DFT results

Q: What does harmonic free energies on RPBE//rev-vdW-DF2 give for an adlayer of NH3 on Al-terminated NiAl(100) (1.0 nm² cell) (remark: not checked against measurements; rough, and ignores reactions)?
A: The θ<sub>eq</sub> at 200 °C and 10 Pa NH<sub>3</sub> is 0.0 per nm², the θ<sub>eq</sub> at 300 °C and 10 Pa NH<sub>3</sub> is 0.0 per nm² and the θ<sub>eq</sub> at 400 °C and 10 Pa NH<sub>3</sub> is 0.0 per nm².